{"compound": "BrCl5K2Te", "space_group": "I4mm, no. 107", "system": "+2.4% uniaxial strain along [100], other dimensions held", "method": "DFT-PBEsol", "calculated smallest direct gap [eV]": 2.538}